| Formula | Space group | Functional | r2SCAN Rashba coefficient αR at the CBM [eV Å] | Uniaxial spin fraction at the CB edge (r2SCAN) [%] | r2SCAN overall share of conduction-band-edge spins along a single axis [%] | ΔE_valley (VBM, r2SCAN) [meV] |
|---|---|---|---|---|---|---|
| SbTeI | P3m1 | r²SCAN with spin-orbit coupling | 2.57 | 50 | 50 | 0.000 |